Calculated properties

crystal & space group & system & theory & remark & result \\
\hline
a-InZnO (In:Zn = 5:1) & - & O atom (bonded to 4 In; 1.79 Å from the defect) at an O vacancy (charge +2; the missing O was bonded to 3 In; nearest metals In at 2.1 Å, In at 2.1 Å, In at 2.7 Å, Zn at 3.0 Å and In at 3.8 Å) & r2SCAN & not checked against measurements; a learned potential made the glass; without the cell's charged background, about 0.2 eV higher per unit of positive charge; with the core hole its sign may differ & initial-state ΔBE(O 1s) vs. the O mean in the defect-free film 0.31 eV; O 1s binding energy shift in the initial-state approximation, relative to the same atom without the defect 0.12 eV \\
zinc-blende BP & F-43m & substitutional Ni on the B site, net charge +1 per defect, number density 1 x 10^20/cm^3, scattering by free charge carriers excluded & r2SCAN + T-matrix and Boltzmann transport & this method missed its lab check on dopants that give free carriers; rough, as its electronic state depends on the k-points & κ_lat at room temperature with boundary scattering (L = 20 nm) 23.6 W m⁻¹ K⁻¹; κ_lat at room temperature with boundary scattering (L = 100 nm) 45.5 W m⁻¹ K⁻¹; κ_lat at room temperature with boundary scattering (L = 1000 nm) 67.1 W m⁻¹ K⁻¹ \\